## sinoite (disilicon dinitride oxide), V_{O}-N_{O} complex, charge 0, spin 1/2, about Cs symmetry, nucleus: Si with 1 O at 1.62 Å and 3 N at 1.72 to 1.73 Å, 3.85 Å from the atom with the most spin, mean of 2 alike
DFT-HSE06 results
remark: the isotropic part lacks core polarization
principal ²⁹Si hyperfine value (smallest in size): 0.70 MHz
principal ²⁹Si hyperfine value (middle in size): 1.59 MHz
principal ²⁹Si hyperfine value (largest in size): 1.63 MHz

## α-cristobalite SiO2(101) with 4.9 single Si-OH groups per nm², reaction O-AlMe2* → O-Al(CH2)* + CH4 (hydrogen transfer between ligands; following O-H* + AlMe3 → O-AlMe2* + CH4; the grafted Al is bonded to one O and one OH of the surface), 1.63 nm² cell
RPBE//r2SCAN+rVV10 results
remark: not checked against measurements; a lower path may exist
activation barrier: 3.02 eV

## neutral loss of C2F5 on electron ionization of gaseous C6F12O (products: (CF3)2CFCO⁺ + C2F5 + 2 e⁻), parent molecule: perfluoro(2-methyl-3-pentanone)
ωB97M-V//ωB97X-D3(BJ) results
thermochemical threshold energy at 0 K: 11.76 eV

## RuAl (ruthenium aluminide) in Pm-3m, H atoms dispersed at random in the lattice interstices, 2.8 per 100 lattice sites
r2SCAN on PBEsol geometries results
rough share of the projected density of states at the Fermi level (on Ru): 100 %
rough share of the projected density of states at the Fermi level (on Al): 0.0 %
rough share of the projected density of states at the Fermi level (on H): 0.0 %

## gas-phase reaction GeMe3(iBu) → GeMe3 + iBu
ωB97M-V//PBE0-D3(BJ) results
bond dissociation enthalpy at 298 K: 323.7 kJ/mol
Gibbs energy of reaction at 298 K and 1 bar: 267 kJ/mol
Gibbs energy of reaction at 500 K and 1 bar: 226 kJ/mol
Gibbs energy of reaction at 700 K and 1 bar: 186 kJ/mol

## clean monoclinic HfO2(-111) surface, C atom (bonded to 3 H and Si; one of 3 alike) of intact adsorbed SiMe3(NMe2), coverage 0.76 per nm²
r2SCAN on r2SCAN+rVV10 geometries results
Bader charge of C (ground state): -0.74 e
Bader charge of C (with the core hole, counting its charge): -1.38 e
adsorbate's gain of Bader electrons with the core hole (which overstates the charge transfer): 0.09
range of the initial-state C 1s shifts over the like atoms (highest less lowest): 0.50 eV

## Zn(C2H5)2* → Zn(C2H5)* + C2H5* on Ru(0001)
harmonic transition-state theory on rev-vdW-DF2 results
remark: this method missed its lab check on barriers; it probably has a faster way to split; no saddle was found on the path; a reactant or product has no intact minimum
log10 of the backward rate constant in s⁻¹ (300 °C, per site at unit coverages): 3.0

## CaSi (calcium monosilicide) in Cmcm, hop of a host Ca atom into an adjacent Ca vacancy, 3.83 Å jump with fractional vector -0.5, -0.22, -0.5
r2SCAN + a wind-force scattering model results
remark: this method missed its lab check; the calculated sign isn't robust
electron-wind coefficient K, the wind's effective charge times the resistivity (negative if pushed along the electron flow) (current along the jump): 20 μΩ cm
electron-wind coefficient K, the wind's effective charge times the resistivity (negative if pushed along the electron flow) (current along a): 2 μΩ cm
electron-wind coefficient K, the wind's effective charge times the resistivity (negative if pushed along the electron flow) (current along b): 35 μΩ cm
electron-wind coefficient K, the wind's effective charge times the resistivity (negative if pushed along the electron flow) (current along c): 20 μΩ cm

## a-InGaO (In:Ga = 1:5), O atom (bonded to 1 In and 2 Ga; 2.54 Å from the defect) at an O vacancy holding one H (charge +1; as H on metal; the missing O was bonded to 1 In and 3 Ga; nearest metals Ga at 2.0 Å, In at 2.3 Å, Ga at 2.4 Å, Ga at 2.9 Å and In at 3.6 Å)
DFT-r2SCAN results
remark: not checked against measurements; a learned potential made the glass; without the cell's charged background, about 0.2 eV higher per unit of positive charge; with the core hole its sign may differ
initial-state O 1s binding-energy shift (relative to its element's mean in the defect-free film): 0.40 eV
initial-state O 1s binding-energy shift (relative to the same atom without the defect): 0.17 eV

## amorphous InGaZnO4, O atom (bonded to 2 In and 2 Zn; 3.02 Å from the defect) at interstitial H (charge -1; as H on metal; nearest metals Zn at 1.6 Å, Ga at 1.8 Å, Ga at 2.7 Å, In at 3.1 Å and Ga at 3.3 Å)
DFT-r2SCAN results
remark: such values missed their lab check; a learned potential made the glass; usually not the lowest form at this charge; the sign means little, as η is near 1
quadrupole coupling C_Q of ¹⁷O: -1.22 MHz
field-gradient asymmetry η: 0.91

## AlN (aluminum nitride), O_{N}-Ga_{Al} complex, charge +1, atom: O with 3 Al at 1.92 to 1.94 Å and 1 Ga at 2.09 Å, part of the defect
HSE06 ΔSCF on r2SCAN geometries results
remark: such values missed their lab check
core-level O 1s binding-energy shift (relative to O on N's site at charge +1): -0.25 eV

## (01-12) surface of α-AlF3 at its pentacoordinate site, reaction Al* + 3 F* + 3 Ga(NMe2)3(g) → Al vacancy + Al(NMe2)3(g) + 3 GaF(NMe2)2(g) at a top Al atom (originally bonded to 5 F), 1.92 nm² cell
ωB97M-V//r2SCAN+rVV10 results
remark: r2SCAN+rVV10 missed its lab check on which materials etch
overall reaction energy per atom removed: 6.45 eV

## isolated neutral Cu–Cs diatomic system, lowest electronic state found, relative to the separate atoms
scalar-relativistic r2SCAN results
remark: not checked against measurements; the basis may hold a barely bound electron too tightly
interaction energy (0.4 Å apart): 4516.7 eV

## isolated slab with 6 metal-atom layers built from bulk non-polar Pbcn ZrO2 in the (001) orientation, indexed on a 5.0 × 5.6 × 5.2 Å cell, with 1 H2O taken up on each face per 28 Å² cell
LDA on r2SCAN+rVV10 geometries results
remark: not checked against measurements; the Pbcn crystal isn't quite a minimum; it may have no barrier to the lower form; sensitive to the arrangement of H; only metastable
magnitude of the difference between its faces' vacuum levels: 0.00 eV

## IrAl in Pm-3m, free-standing 4.02 nm thick (110) film, 19 atomic layers
PBEsol on rescaled r2SCAN geometries results
density of states at the Fermi level: 0.216 states/(eV atom)

## elementary step CO2* → CO* + O* on O-covered Rh(211) with 15.0 preadsorbed O atoms per nm², 1.07 nm² cell
RPBE//rev-vdW-DF2 results
remark: the barrier may be too high, as the path starts above the reactants' lowest state; the layer rearranges into a higher form than its reference, and a lower one may exist; the search may have missed a lower arrangement of the layer; it binds differently on the clean surface
energy of the transition state less that on the clean surface, both relative to the gas: 2.36 eV

## ordered Hf0.5Zr0.5O2 in Pc, point defect Cu_{Hf}, polar orthorhombic phase, Hf and Zr in alternate (001) planes, charge +1, spin 2, about C1 symmetry, nucleus: Cu with 6 O at 1.94 to 2.22 Å, part of the defect and with the most spin
r2SCAN on HSE06 geometries results
remark: this charge is never the stable one; a lower, rearranged state exists
net spin on the atom (in its Voronoi cell): 0.969 electrons

## bare (10-10) surface of GaN, etch step CHF3(g) → CF2 (near the surface, with no covalent bond to it) + F (on 1 Ga) + H (on 1 N) (CHF3 breaking its C-F bond), 0.99 nm² cell
r2SCAN+rVV10 results
highest occupied level of the slab (before the step, relative to vacuum): -5.88 eV
lowest unoccupied level of the slab (before the step, relative to vacuum): -3.96 eV
change in the cell's outward dipole (at the transition state, from the surface before the step): -0.15 e Å

## Si (silicon), H_{i}-Pt_{Si} complex, charge 0, spin 1/2, about Cs symmetry, nucleus: Si with 4 Si at 2.35 to 2.36 Å, 3.95 Å from the atom with the most spin, mean of 2 alike
DFT-HSE06 results
remark: the isotropic part lacks core polarization
principal ²⁹Si hyperfine value (smallest in size): -12.8 MHz
principal ²⁹Si hyperfine value (middle in size): -12.9 MHz
principal ²⁹Si hyperfine value (largest in size): -21.9 MHz

## product complex of the gas-phase ligand exchange Ir(acac)(cod) + SiH2Cl2 → Ir(cod)Cl + SiH2ClOC(CH3)(CHC(CH3)(O)), singlet; acac: acetylacetonate, cod: 1,5-cyclooctadiene
ωB97X-D3(BJ) results
entropy at 298 K and 1 bar relative to the separated reactants: -176.7 J/(mol K)
Ir-Cl distance (additional bond between the two reactants): 2.44 Å
Ir-Cl Mayer bond order (additional bond between the two reactants): 0.43
total Hirshfeld charge on the first reactant's atoms: 0.18 e

## gaseous HfFCl3, name: trichlorofluorohafnium
binary-encounter-Bethe (BEB) theory on Hartree-Fock orbitals with an ωB97M-V threshold results
remark: not checked against measurements; Hartree-Fock's electronic state may differ from DFT's
electron-impact ionization rate coefficient (Maxwellian electrons, kT = 2 eV): 1.2e-16 m³/s
electron-impact ionization rate coefficient (Maxwellian electrons, kT = 3 eV): 1.5e-15 m³/s
electron-impact ionization rate coefficient (Maxwellian electrons, kT = 5 eV): 1.3e-14 m³/s
electron-impact ionization rate coefficient (Maxwellian electrons, kT = 10 eV): 7.9e-14 m³/s

## the gas-phase reaction Al(SiMe3)3 → Al(SiMe3)2 + SiMe3
ωB97M(2)//PBE0-D3(BJ) results
remark: not checked against measurements
bond dissociation enthalpy at 298 K: 278.8 kJ/mol

## GaAs in F-43m, slip by 1/6[11-2] on (111), in the glide set, under 2% compressive biaxial strain in the plane
LDA on r2SCAN geometries results
remark: not checked against measurements
unstable stacking fault energy (relaxed only along the normal): 1443 mJ/m²
fault energy after the whole slip (relaxed only along the normal): 36.2 mJ/m²

## electron-induced dipolar dissociation of gaseous Sr(OH)2 into Sr(OH)⁺ and OH⁻
r2SCAN-D4//ωB97X-D3(BJ) results
remark: not checked against measurements
thermochemical threshold energy at 0 K: 7.75 eV